{"formula": "NaLa2FeO6", "sg": "#148", "case": "neutral La vacancy (V(La)), simulation box of 30 atoms", "xc": "r²SCAN", "mean outward displacement of first-shell atoms from the defect site [Å]": 0.117, "maximum host-atom displacement [Å]": 0.174}
{"formula": "(010)-oriented Ba2AuCu surface", "sg": "#38", "case": "thickness t = 11.3 Å", "xc": "SCAN+rVV10", "remark": "doubtful: it includes the strain energy of another functional's geometry", "surface energy per unit area [J m-2]": 0.70}
{"formula": "(001)-oriented Pb2RuBiO6 surface", "sg": "#14", "case": "thickness t = 12.5 Å", "xc": "GGA-PBEsol", "remark": "not the ground state", "surface energy per unit area [J m-2]": 0.62}
{"formula": "CoAlSi", "sg": "F-43m", "case": "Cu substituting for Co, 1 in 8", "xc": "MACE-MPA-0 (machine-learned potential)", "substitution energy E_sub [eV]": 0.49}